Relaxed structures from a DFT study of these cases:
- Fe on Ga's site with added H near the interface of Si3N4 on the polar faces of GaN
- Fe on Ga's site near the interface of Si3N4 on the polar faces of GaN

They can include metastable forms and reference structures, such as a clean host or a free molecule. Learned potentials proposed many of the starting structures, and made any amorphous part.

A periodic cell (FeGa74H22N146Si50), relaxed in r2SCAN:
293
Lattice="11.4786 0 0 -0.4415 11.4701 0 -0.2932 -0.2245 23.9293" pbc="T T T"
H 7.239 10.302 0.017
N 10.164 1.231 0.439
N 0.036 6.627 0.54
N 9.187 4.402 0.684
N 1.692 0.434 0.842
N 6.998 1.964 0.794
N 3.844 2.714 0.837
N 0.766 3.566 0.834
N 6.136 4.978 0.763
N 2.175 8.854 0.82
N 10.544 9.634 0.773
N 4.309 11.092 0.778
N 3.065 5.771 0.855
N 8.307 7.352 0.921
N 5.271 8.074 0.884
N 7.421 10.403 1.004
Ga 8.742 2.497 1.252
Ga 10.138 7.837 1.337
Ga 9.235 10.971 1.306
Ga 6.536 0.273 1.447
Ga 3.382 0.902 1.447
Ga 0.404 1.68 1.352
Ga 5.697 3.17 1.407
Ga 10.953 4.872 1.416
Ga 4.758 6.259 1.41
Ga 1.791 7.024 1.35
Ga 0.848 10.18 1.372
Ga 2.587 4.084 1.462
Ga 7.85 5.558 1.458
Ga 3.927 9.336 1.478
Ga 7.004 8.613 1.551
N 0.355 1.743 3.328
N 8.802 2.5 3.269
N 10.97 4.829 3.335
N 1.699 7.08 3.334
N 10.11 7.843 3.297
N 9.225 10.935 3.284
N 6.541 0.194 3.4
N 3.488 0.948 3.395
N 5.661 3.258 3.367
N 2.574 3.998 3.404
N 7.88 5.544 3.376
N 4.82 6.314 3.38
N 3.924 9.362 3.397
N 0.827 10.121 3.351
N 7.008 8.611 3.454
Ga 1.692 0.462 3.953
Ga 10.095 1.229 3.993
Ga 7.019 1.993 3.961
Ga 3.909 2.734 4.026
Ga 0.805 3.509 3.995
Ga 9.214 4.262 3.982
Ga 6.108 5.027 4.019
Ga 3.03 5.802 3.978
Ga -0.048 6.599 4.004
Ga 8.355 7.332 4.008
Ga 2.14 8.848 3.985
Ga 10.533 9.643 3.951
Ga 7.465 10.424 4.006
Ga 5.239 8.08 4.053
Ga 4.353 11.154 4.051
N 1.704 0.48 5.931
N 7.013 1.982 5.932
N 9.217 4.267 5.933
N 3.025 5.8 5.942
N -0.061 6.578 5.945
N 8.345 7.341 5.942
N 2.16 8.856 5.936
N 10.555 9.647 5.91
N 10.097 1.208 5.956
N 3.909 2.743 5.976
N 0.809 3.507 5.951
N 6.119 5.03 5.96
N 5.234 8.091 5.987
N 7.468 10.407 5.955
N 4.351 11.155 5.997
Ga 0.863 10.16 6.465
Ga 6.574 0.2 6.601
Ga 3.459 0.968 6.619
Ga 0.374 1.73 6.62
Ga 8.771 2.481 6.591
Ga 5.681 3.241 6.592
Ga 2.577 4.02 6.597
Ga 10.98 4.79 6.588
Ga 7.89 5.552 6.562
Ga 4.787 6.296 6.598
Ga 1.711 7.076 6.584
Ga 10.107 7.879 6.592
Ga 7.012 8.621 6.577
Ga 3.909 9.365 6.609
Ga 9.235 10.886 6.637
H -0.182 9.846 8.249
N 8.765 2.475 8.543
N 5.662 3.229 8.543
N 10.986 4.799 8.54
N 7.878 5.562 8.499
N 4.779 6.286 8.544
N 1.705 7.079 8.526
N 10.099 7.937 8.508
N 6.982 8.624 8.52
N 0.803 10.137 8.537
N 6.55 0.183 8.563
N 3.422 0.947 8.575
N 0.375 1.728 8.593
N 2.571 4.013 8.555
N 3.863 9.354 8.55
N 9.256 10.841 8.588
Ga 9.203 4.291 9.124
Ga -0.088 6.632 9.126
Ga 8.348 7.365 9.104
Ga 5.226 8.081 9.14
Ga 10.084 1.17 9.209
Ga 6.994 1.972 9.188
Ga 3.889 2.743 9.213
Ga 0.821 3.519 9.239
Ga 6.126 5.017 9.154
Ga 3.005 5.794 9.197
Ga 2.115 8.826 9.229
Ga 7.468 10.388 9.192
Ga 4.314 11.136 9.177
Ga 1.666 0.454 9.29
Fe 10.431 9.593 9.636
N 9.194 4.351 11.049
N 8.35 7.397 11.03
N 10.056 1.257 11.149
N 6.14 4.995 11.105
N 2.998 5.813 11.143
N -0.066 6.655 11.055
N 5.242 8.055 11.076
N 4.277 11.099 11.112
N 6.989 1.967 11.157
N 3.893 2.767 11.166
N 0.823 3.536 11.235
N 2.127 8.855 11.182
N 7.438 10.405 11.171
N 1.72 0.436 11.259
N 10.568 9.834 11.541
Ga 10.957 4.881 11.645
Ga 6.476 0.16 11.716
Ga 8.769 2.578 11.697
Ga 7.872 5.636 11.708
Ga 4.793 6.258 11.703
Ga 6.998 8.598 11.704
Ga 3.926 9.288 11.748
Ga 5.666 3.226 11.77
Ga 1.668 7.064 11.818
Ga 10.093 7.916 11.759
Ga 3.491 0.975 11.856
Ga 0.346 1.719 11.852
Ga 2.598 4.06 11.922
Ga 9.111 11.042 11.946
Ga 0.942 10.136 12.08
H 3.752 1.123 13.439
H 0.227 1.528 13.392
N 6.101 0.005 13.551
N 8.939 2.952 13.555
N 10.796 5.198 13.583
N 8.077 5.774 13.628
N 5.008 6.103 13.6
N 9.994 7.805 13.648
N 6.983 8.279 13.594
N 1.401 7.136 13.743
N 4.062 8.679 13.744
N 2.947 4.275 13.798
N 5.573 3.138 13.861
N 9.014 0.009 13.964
H -0.015 4.528 13.995
N 1.602 9.826 13.99
H 6.546 3.386 14.081
Si 9.149 4.574 14.079
H 4.265 9.617 14.123
Si 8.396 7.413 14.155
Si 5.496 7.609 14.194
Si -0.215 6.831 14.273
Si 4.554 4.649 14.353
H 0.446 2.657 14.454
Si 2.392 8.335 14.492
H 9.315 10.976 14.504
Si 5.588 1.335 14.578
Si 6.948 11.184 14.633
Si 8.823 1.725 14.727
N 0.55 3.397 15.155
N 7.241 1.384 15.293
Si 2.174 3.903 15.267
Si 0.9 10.598 15.27
N 1.515 0.806 15.514
N 9.206 4.332 15.747
N 10.671 10.64 15.685
N 3.368 2.734 15.847
N 4.65 0.452 15.907
N 10.091 1.838 15.919
N 5.692 7.645 15.907
N 8.466 7.853 15.862
N 6.583 10.171 15.931
N -0.385 6.784 16.022
N 4.709 4.828 16.086
Si 10.614 3.461 16.176
N 2.805 8.035 16.179
Si -0.108 0.803 16.287
Si 3.018 1.173 16.283
H 9.043 5.119 16.361
N 1.953 5.251 16.399
Si 7.036 8.584 16.444
Si 9.805 7.581 16.901
Si 4.377 7.922 16.907
N 1.289 10.027 16.911
Si 5.266 10.86 16.923
Si 4.539 3.337 16.981
H 6.42 2.054 17.063
Si 3.449 5.389 17.203
Si 0.503 5.748 17.158
Si -0.365 10.195 17.307
N 4.248 9.571 17.537
N 11.074 4.205 17.617
Si 2.512 9.161 17.611
N 5.695 2.355 17.721
H 6.812 6.04 17.84
N 2.593 1.348 17.931
N 10.302 8.911 17.946
N -0.147 0.314 18.01
N 9.399 6.43 18.092
N 4.068 6.691 18.105
N 6.856 0.115 18.175
N 3.497 3.997 18.198
N 7.086 8.762 18.156
H 2.044 0.608 18.343
N 0.608 6.742 18.594
H 8.744 2.133 18.654
Si 7.928 5.985 18.797
Si 2.672 2.727 18.937
Si 7.373 10.355 18.883
N 9.642 2.2 19.128
Si 10.063 3.88 19.055
Si 5.917 1.269 19.152
N 8.356 4.42 19.337
N 2.111 8.842 19.344
Si 10.362 0.68 19.424
Si 10.569 6.506 19.376
N 8.98 10.665 19.509
Si 10.112 9.29 19.65
Si 6.504 8.119 19.722
Si 4.28 6.27 19.828
Si 1.609 7.261 19.948
N 4.979 -0.07 19.953
N 1.297 3.021 19.965
N 3.811 2.297 20.125
N 10.929 4.971 20.079
N 5.431 4.896 20.169
N 2.569 5.853 20.276
N 7.501 6.855 20.25
N 9.903 7.764 20.323
N 4.897 7.917 20.277
N 6.641 9.749 20.32
N 6.401 2.467 20.37
Si 7.118 4.03 20.438
N 2.144 0.313 20.511
Si 1.126 4.647 20.613
N -0.026 9.883 20.603
Si 1.72 10.058 20.588
Si 3.777 0.736 20.796
Si 4.898 3.363 20.756
Si 4.783 9.731 20.805
N 10.991 0.93 21.138
Si 1.132 1.593 21.055
H -0.385 10.698 21.117
Si 8.696 7.367 21.473
H 0.168 8.228 21.526
N 0.708 7.364 21.567
N 3.141 9.872 21.681
Si 7.264 10.091 21.917
N 8.365 0.283 22.146
N 7.367 4.296 22.175
N 0.777 4.825 22.322
N 8.209 8.743 22.322
N 4.52 3.634 22.414
N 9.549 6.022 22.365
N 5.534 10.144 22.406
H 7.565 0.821 22.5
N 4.081 0.936 22.473
Si 9.805 1.256 22.499
N 1.678 2.297 22.538
N 10.124 3.031 22.519
H 5.501 6.117 22.564
Si -0.161 6.233 22.649
Si 8.972 4.391 22.837
Si 5.791 4.719 22.943
Si 3.432 2.404 23.045
Si 0.384 3.349 23.042
Si 4.056 10.825 22.958
H 1.941 8.628 23.727
H 10.178 9.394 23.681
H 7.956 7.278 23.839
H 5.018 7.9 23.793

A periodic cell (FeGa74H22N146Si50, charge +2), relaxed in r2SCAN:
293
Lattice="11.4786 0 0 -0.4415 11.4701 0 -0.2932 -0.2245 23.9293" pbc="T T T"
H 7.187 10.291 0.02
N 10.156 1.238 0.432
N 0.032 6.627 0.535
N 9.183 4.407 0.69
N 6.991 1.97 0.811
N 3.84 2.72 0.833
N 0.76 3.575 0.833
N 6.131 4.983 0.764
N 10.543 9.638 0.806
N 4.308 11.096 0.774
N 3.066 5.769 0.864
N 8.295 7.352 0.919
N 5.274 8.074 0.885
N 2.164 8.86 0.856
N 1.681 0.434 0.952
N 7.403 10.401 1.002
Ga 8.736 2.507 1.24
Ga 0.378 1.705 1.338
Ga 1.783 7.011 1.331
Ga 10.125 7.82 1.305
Ga 9.211 10.986 1.269
Ga 6.529 0.278 1.445
Ga 3.405 0.914 1.431
Ga 5.69 3.18 1.401
Ga 10.947 4.877 1.413
Ga 4.758 6.259 1.405
Ga 0.84 10.175 1.407
Ga 2.582 4.08 1.457
Ga 7.842 5.558 1.456
Ga 3.94 9.341 1.459
Ga 7.003 8.614 1.558
N 0.326 1.777 3.322
N 8.792 2.509 3.274
N 10.961 4.841 3.343
N 1.688 7.057 3.327
N 10.095 7.826 3.282
N 9.196 10.957 3.267
N 6.533 0.2 3.408
N 3.509 0.964 3.387
N 5.657 3.268 3.37
N 2.568 3.993 3.408
N 7.873 5.55 3.385
N 4.815 6.319 3.385
N 3.942 9.367 3.385
N 7.013 8.614 3.471
N 0.817 10.121 3.479
Ga 1.702 0.55 3.86
Ga 2.199 8.788 3.929
Ga 10.441 9.624 3.869
Ga 10.079 1.245 3.983
Ga 7.01 2.003 3.954
Ga 3.913 2.746 4.03
Ga 0.796 3.531 3.998
Ga 9.207 4.267 3.98
Ga 6.102 5.031 4.019
Ga 3.032 5.789 3.974
Ga -0.057 6.602 4.005
Ga 8.347 7.324 4.016
Ga 7.446 10.434 4.004
Ga 5.243 8.077 4.054
Ga 4.35 11.16 4.052
N 1.698 0.511 5.896
N 7.006 1.986 5.934
N 9.213 4.272 5.939
N 3.018 5.804 5.946
N 2.167 8.839 5.912
N 10.489 9.638 5.87
Ga 0.828 10.157 5.858
N 10.095 1.215 5.966
N 3.9 2.74 5.986
N 0.803 3.516 5.96
N 6.114 5.035 5.966
N -0.071 6.595 5.97
N 8.352 7.349 5.976
N 5.224 8.099 5.994
N 7.465 10.417 5.976
N 4.34 11.158 6.002
Ga 6.559 0.213 6.602
Ga 3.449 0.964 6.623
Ga 0.375 1.74 6.622
Ga 8.758 2.491 6.587
Ga 5.673 3.244 6.595
Ga 2.575 4.022 6.603
Ga 10.972 4.79 6.592
Ga 7.882 5.548 6.565
Ga 4.781 6.298 6.599
Ga 1.712 7.076 6.591
Ga 10.11 7.888 6.589
Ga 6.998 8.624 6.58
Ga 3.899 9.376 6.615
Ga 9.227 10.912 6.595
H 0.599 10.158 7.88
N 8.764 2.472 8.544
N 5.662 3.229 8.547
N 10.981 4.812 8.545
N 7.882 5.565 8.502
N 4.78 6.286 8.547
N 1.71 7.095 8.533
N 6.973 8.625 8.524
N 6.548 0.185 8.567
N 3.413 0.945 8.584
N 0.387 1.729 8.601
N 2.569 4.014 8.562
N 10.11 8.001 8.6
N 3.851 9.36 8.554
N 9.274 10.833 8.624
N 0.68 10.122 8.896
Ga 9.2 4.295 9.141
Ga 8.292 7.35 9.139
Ga 10.101 1.237 9.229
Ga 6.987 1.976 9.203
Ga 3.891 2.747 9.229
Ga 6.119 5.013 9.168
Ga 3.013 5.789 9.209
Ga -0.04 6.602 9.162
Ga 5.209 8.076 9.153
Ga 7.412 10.376 9.22
Ga 4.304 11.137 9.198
Ga 0.828 3.529 9.258
Ga 2.147 8.811 9.294
Ga 1.693 0.506 9.378
Fe 10.433 9.642 9.365
N 8.327 7.368 11.038
N 9.192 4.339 11.056
N 6.132 4.981 11.112
N 2.997 5.797 11.147
N -0.06 6.628 11.065
N 5.233 8.046 11.08
N 4.261 11.093 11.126
N 10.055 1.238 11.151
N 6.986 1.96 11.161
N 3.888 2.75 11.177
N 0.818 3.521 11.249
N 2.153 8.82 11.218
N 10.519 9.726 11.249
N 7.407 10.391 11.167
N 1.706 0.439 11.322
Ga 6.458 0.162 11.733
Ga 8.759 2.57 11.714
Ga 10.952 4.86 11.675
Ga 7.857 5.613 11.734
Ga 4.789 6.248 11.719
Ga 10.073 7.863 11.731
Ga 6.983 8.58 11.72
Ga 5.659 3.215 11.793
Ga 1.676 7.034 11.849
Ga 3.94 9.284 11.794
Ga 3.49 0.97 11.908
Ga 0.331 1.721 11.902
Ga 2.601 4.047 11.941
Ga 9.08 11.017 11.905
Ga 0.953 10.102 12.045
H 0.164 1.511 13.426
H 3.735 1.116 13.474
N 6.101 -0.001 13.558
N 8.943 2.957 13.556
N 10.791 5.206 13.594
N 8.086 5.785 13.637
N 5.013 6.102 13.606
N 10 7.837 13.619
N 6.98 8.284 13.598
N 2.952 4.276 13.803
N 1.402 7.123 13.752
N 4.061 8.684 13.758
N 9.032 -0.018 13.929
N 5.582 3.131 13.87
H -0.017 4.543 14.024
N 1.56 9.81 13.96
H 6.554 3.383 14.09
Si 9.148 4.578 14.097
Si 8.4 7.43 14.158
Si 5.496 7.606 14.211
H 4.265 9.614 14.158
Si -0.219 6.842 14.277
Si 4.558 4.647 14.367
H 0.448 2.66 14.466
Si 2.384 8.33 14.499
H 9.331 10.962 14.491
Si 5.609 1.329 14.6
Si 6.961 11.166 14.626
Si 8.84 1.72 14.721
N 0.55 3.408 15.154
N 7.267 1.366 15.285
Si 2.176 3.906 15.277
Si 0.892 10.6 15.259
N 1.523 0.807 15.501
N 10.668 10.645 15.676
N 3.372 2.737 15.849
N 9.201 4.326 15.759
N 4.66 0.456 15.909
N 10.102 1.837 15.908
N 5.697 7.644 15.915
N 8.473 7.864 15.856
N 6.59 10.168 15.931
N -0.389 6.792 16.017
N 4.713 4.831 16.092
Si 10.616 3.461 16.184
N 2.806 8.04 16.177
Si -0.1 0.804 16.287
Si 3.022 1.176 16.283
H 9.034 5.109 16.378
N 1.956 5.258 16.399
Si 7.041 8.584 16.452
Si 9.805 7.585 16.907
Si 4.378 7.925 16.913
N 1.288 10.024 16.892
Si 5.274 10.861 16.929
Si 4.542 3.339 16.989
H 6.435 2.066 17.078
Si 3.449 5.392 17.209
Si 0.504 5.752 17.158
Si -0.365 10.195 17.3
N 4.249 9.575 17.535
N 11.078 4.21 17.62
Si 2.511 9.169 17.61
N 5.699 2.358 17.726
H 6.809 6.042 17.846
N 2.592 1.348 17.929
N 10.303 8.914 17.945
N -0.142 0.314 18.004
N 9.397 6.431 18.091
N 4.066 6.695 18.107
N 6.858 0.115 18.176
N 3.497 3.999 18.201
N 7.09 8.762 18.159
H 2.048 0.607 18.343
N 0.607 6.748 18.59
H 8.739 2.14 18.663
Si 7.927 5.988 18.802
Si 2.672 2.727 18.938
Si 7.377 10.356 18.886
N 9.645 2.203 19.121
Si 10.064 3.884 19.059
Si 5.92 1.269 19.157
N 8.359 4.423 19.343
N 2.11 8.85 19.34
Si 10.363 0.682 19.416
Si 10.568 6.51 19.375
N 8.983 10.669 19.507
Si 6.506 8.12 19.725
Si 10.114 9.294 19.651
Si 4.28 6.274 19.831
Si 1.609 7.267 19.942
N 4.982 -0.071 19.957
N 1.3 3.024 19.969
N 3.813 2.297 20.124
N 10.933 4.977 20.082
N 5.432 4.9 20.173
N 2.567 5.857 20.274
N 7.501 6.858 20.257
N 9.903 7.768 20.323
N 4.897 7.921 20.278
N 6.646 9.749 20.323
N 6.403 2.469 20.376
Si 7.118 4.033 20.439
N 2.144 0.316 20.511
Si 1.133 4.653 20.609
N -0.026 9.886 20.608
Si 1.72 10.061 20.588
Si 3.777 0.737 20.794
Si 4.898 3.365 20.754
Si 4.786 9.729 20.805
N 10.989 0.936 21.134
Si 1.131 1.595 21.052
H -0.386 10.701 21.119
Si 8.697 7.374 21.473
H 0.166 8.233 21.524
N 0.709 7.369 21.567
N 3.141 9.873 21.684
Si 7.268 10.093 21.918
N 8.363 0.288 22.141
N 7.363 4.3 22.18
N 0.783 4.828 22.322
N 8.215 8.748 22.335
N 4.516 3.639 22.414
N 9.547 6.027 22.368
N 5.538 10.143 22.411
H 7.554 0.836 22.457
N 4.076 0.939 22.475
Si 9.8 1.266 22.476
N 1.669 2.287 22.549
N 10.119 3.038 22.52
H 5.495 6.128 22.57
Si -0.162 6.233 22.632
Si 8.968 4.399 22.833
Si 5.786 4.727 22.936
Si 4.058 10.828 22.947
Si 3.429 2.41 23.036
Si 0.379 3.354 23.034
H 10.218 9.407 23.711
H 7.931 7.283 23.837
H 5.035 7.897 23.794
H 1.905 8.656 23.76

A periodic cell (FeGa74H22N146Si50, charge +2), relaxed in r2SCAN:
293
Lattice="11.4786 0 0 -0.4415 11.4701 0 -0.2932 -0.2245 23.9293" pbc="T T T"
H 7.255 10.32 0.033
N 10.152 1.238 0.45
N 0.028 6.627 0.545
N 9.18 4.41 0.685
N 1.684 0.434 0.835
N 6.979 1.976 0.789
N 3.83 2.715 0.84
N 0.757 3.571 0.834
N 6.123 4.985 0.764
N 2.162 8.852 0.821
N 10.526 9.638 0.792
N 4.291 11.09 0.78
N 3.046 5.778 0.879
N 8.293 7.348 0.912
N 5.246 8.078 0.881
N 7.41 10.41 1.028
Ga 8.724 2.514 1.211
Ga 0.408 1.688 1.325
Ga 10.123 7.824 1.311
Ga 0.845 10.182 1.347
Ga 9.223 10.984 1.3
Ga 6.504 0.286 1.412
Ga 3.37 0.905 1.443
Ga 5.677 3.18 1.397
Ga 10.945 4.876 1.412
Ga 4.745 6.26 1.404
Ga 1.773 7.03 1.36
Ga 2.575 4.083 1.458
Ga 7.835 5.556 1.452
Ga 6.983 8.601 1.518
Ga 3.907 9.339 1.485
N 8.77 2.53 3.243
N 0.37 1.754 3.315
N 10.96 4.832 3.344
N 10.093 7.826 3.289
N 0.824 10.124 3.34
N 9.203 10.942 3.349
N 6.497 0.213 3.376
N 3.459 0.951 3.406
N 5.642 3.263 3.367
N 2.566 4.004 3.408
N 7.864 5.554 3.381
N 4.805 6.314 3.383
N 1.681 7.092 3.362
N 6.981 8.591 3.435
N 3.899 9.363 3.414
Ga 10.096 1.316 3.892
Ga 6.997 2.003 3.94
Ga 10.559 9.602 3.874
Ga 7.367 10.407 3.905
Ga 1.674 0.452 3.967
Ga 3.893 2.736 4.023
Ga 0.805 3.52 3.99
Ga 9.199 4.281 3.974
Ga 6.091 5.029 4.014
Ga 3.018 5.805 3.973
Ga -0.059 6.595 4.013
Ga 8.338 7.333 4.001
Ga 5.209 8.073 4.048
Ga 2.118 8.859 4.016
Ga 4.321 11.16 4.049
N 10.098 1.281 5.899
N 7.003 1.982 5.923
N 9.208 4.276 5.934
N 3.013 5.805 5.947
N 10.527 9.638 5.888
N 7.4 10.403 5.904
N 1.671 0.45 5.965
N 3.894 2.736 5.981
N 0.803 3.514 5.954
N 6.11 5.03 5.962
N -0.083 6.596 5.981
N 8.338 7.353 5.962
N 5.215 8.095 5.99
N 2.106 8.883 5.987
Ga 9.182 10.952 5.961
N 4.335 11.157 6.001
Ga 6.543 0.218 6.597
Ga 3.439 0.961 6.62
Ga 0.386 1.742 6.62
Ga 8.743 2.503 6.583
Ga 5.666 3.241 6.589
Ga 2.575 4.022 6.599
Ga 10.972 4.788 6.589
Ga 7.876 5.549 6.56
Ga 4.777 6.293 6.597
Ga 1.71 7.079 6.596
Ga 10.087 7.887 6.59
Ga 6.987 8.614 6.571
Ga 3.884 9.37 6.611
Ga 0.786 10.156 6.599
H 9.429 10.601 7.867
N 8.774 2.46 8.537
N 5.674 3.217 8.542
N 10.992 4.789 8.543
N 7.897 5.564 8.499
N 4.794 6.274 8.544
N 1.727 7.071 8.538
N 6.994 8.621 8.515
N 6.572 0.171 8.562
N 3.43 0.934 8.58
N 0.388 1.718 8.593
N 2.58 4.001 8.559
N 10.146 7.982 8.603
N 3.876 9.349 8.553
N 0.719 10.097 8.65
N 9.315 10.79 8.863
Ga 9.211 4.287 9.139
Ga 8.316 7.349 9.14
Ga 5.221 8.062 9.148
Ga 6.997 1.965 9.203
Ga 3.9 2.734 9.226
Ga 6.132 5.002 9.165
Ga 3.026 5.776 9.209
Ga -0.023 6.575 9.159
Ga 4.318 11.126 9.193
Ga 1.695 0.451 9.316
Ga 10.118 1.25 9.25
Ga 0.843 3.513 9.256
Ga 2.149 8.815 9.256
Ga 7.399 10.352 9.26
Fe 10.634 9.578 9.39
N 8.346 7.362 11.038
N 9.203 4.326 11.054
N 6.147 4.968 11.111
N 3.013 5.782 11.148
N -0.045 6.606 11.064
N 5.253 8.031 11.076
N 4.28 11.08 11.12
N 10.067 1.235 11.165
N 6.998 1.948 11.161
N 3.899 2.736 11.173
N 0.833 3.504 11.247
N 2.164 8.809 11.193
N 7.417 10.38 11.195
N 1.71 0.405 11.269
N 10.571 9.703 11.263
Ga 6.466 0.156 11.747
Ga 8.769 2.561 11.722
Ga 10.966 4.841 11.677
Ga 7.871 5.603 11.732
Ga 4.803 6.235 11.719
Ga 10.096 7.843 11.735
Ga 6.996 8.565 11.73
Ga 5.668 3.202 11.792
Ga 1.691 7.024 11.84
Ga 3.952 9.268 11.776
Ga 3.488 0.95 11.884
Ga 0.359 1.698 11.888
Ga 2.614 4.034 11.941
Ga 9.109 11.002 11.903
Ga 0.983 10.086 12.048
H 3.673 1.079 13.45
H 0.228 1.477 13.415
N 6.105 0.004 13.57
N 8.954 2.948 13.561
N 10.801 5.197 13.595
N 8.096 5.775 13.636
N 5.025 6.09 13.606
N 10.007 7.827 13.622
N 6.988 8.273 13.603
N 1.41 7.118 13.746
N 4.069 8.673 13.749
N 2.96 4.269 13.803
N 9.041 -0.025 13.934
N 5.589 3.12 13.875
H -0.008 4.534 14.027
N 1.572 9.804 13.96
H 6.561 3.376 14.089
Si 9.158 4.57 14.1
H 4.274 9.606 14.144
Si 8.408 7.419 14.161
Si 5.503 7.596 14.212
Si -0.208 6.834 14.277
Si 4.565 4.64 14.37
H 0.46 2.648 14.468
Si 2.395 8.322 14.496
H 9.339 10.955 14.497
Si 5.632 1.331 14.62
Si 6.971 11.161 14.631
Si 8.855 1.711 14.726
N 0.558 3.399 15.152
N 7.284 1.361 15.298
Si 2.184 3.9 15.277
Si 0.901 10.593 15.259
N 1.532 0.799 15.506
N 10.677 10.638 15.676
N 9.211 4.319 15.761
N 4.671 0.456 15.916
N 10.115 1.829 15.912
N 3.38 2.732 15.851
N 5.702 7.638 15.916
N 8.479 7.856 15.859
N 6.597 10.162 15.934
N -0.382 6.785 16.018
N 4.718 4.827 16.095
Si 10.626 3.454 16.186
N 2.814 8.033 16.174
Si -0.089 0.796 16.291
Si 3.03 1.172 16.286
H 9.045 5.101 16.381
N 1.96 5.252 16.398
Si 7.047 8.578 16.454
Si 9.811 7.578 16.908
Si 4.384 7.918 16.913
N 1.294 10.014 16.891
Si 5.28 10.855 16.934
Si 4.547 3.336 16.993
H 6.446 2.069 17.09
Si 3.453 5.388 17.21
Si 0.509 5.746 17.161
Si -0.358 10.186 17.301
N 4.253 9.569 17.535
N 11.085 4.204 17.622
Si 2.517 9.161 17.611
N 5.705 2.358 17.733
H 6.813 6.037 17.847
N 2.596 1.345 17.93
N 10.307 8.908 17.945
N -0.135 0.304 18.007
N 9.401 6.424 18.092
N 4.069 6.691 18.109
N 6.859 0.111 18.181
N 3.499 3.995 18.203
N 7.092 8.757 18.162
H 2.054 0.603 18.346
N 0.61 6.743 18.593
H 8.743 2.133 18.663
Si 7.93 5.982 18.803
Si 2.674 2.724 18.94
Si 7.378 10.351 18.889
N 9.65 2.197 19.119
Si 10.067 3.879 19.06
Si 5.919 1.265 19.163
N 8.36 4.417 19.344
N 2.111 8.845 19.34
Si 10.366 0.676 19.417
Si 10.57 6.505 19.378
N 8.984 10.664 19.507
Si 6.505 8.115 19.727
Si 10.115 9.29 19.65
Si 4.28 6.268 19.834
Si 1.611 7.263 19.946
N 4.981 -0.077 19.96
N 1.301 3.02 19.969
N 3.817 2.292 20.124
N 10.933 4.971 20.084
N 5.432 4.893 20.177
N 2.569 5.853 20.277
N 7.502 6.853 20.257
N 9.903 7.764 20.323
N 4.897 7.915 20.281
N 6.643 9.745 20.326
N 6.405 2.463 20.382
Si 7.117 4.029 20.44
N 2.144 0.313 20.512
Si 1.133 4.649 20.613
N -0.025 9.882 20.606
Si 1.719 10.058 20.588
Si 3.778 0.733 20.798
Si 4.899 3.359 20.76
Si 4.783 9.725 20.809
N 10.99 0.932 21.136
Si 1.132 1.591 21.054
H -0.386 10.694 21.123
Si 8.697 7.371 21.474
H 0.169 8.232 21.526
N 0.709 7.367 21.568
N 3.138 9.866 21.684
Si 7.261 10.087 21.922
N 8.363 0.281 22.148
N 7.362 4.3 22.181
N 0.78 4.828 22.325
N 8.213 8.744 22.336
H 7.552 0.836 22.448
N 4.513 3.634 22.419
N 9.549 6.026 22.369
N 5.532 10.139 22.417
N 4.075 0.934 22.478
Si 9.801 1.259 22.48
N 1.671 2.294 22.543
N 10.117 3.032 22.524
H 5.491 6.126 22.568
Si -0.16 6.234 22.64
Si 8.968 4.399 22.831
Si 5.783 4.725 22.936
Si 3.424 2.403 23.042
Si 0.379 3.352 23.036
Si 4.046 10.82 22.953
H 1.937 8.613 23.728
H 10.143 9.403 23.699
H 7.945 7.268 23.828
H 4.978 7.906 23.789
